1. Ti₂ZrBaO₇ in No. 74: GGA-PBEsol electron effective mass 0.85 electron masses
2. Zn₃Mg₄O₇ in No. 166: r²SCAN electron effective mass 0.39 electron masses
3. Sc₃InO₆ in No. 6: rev-vdW-DF2 electron effective mass 0.53 electron masses
4. AlGaIn₂Se₆ in No. 8: PBE+D3 electron effective mass 0.16 electron masses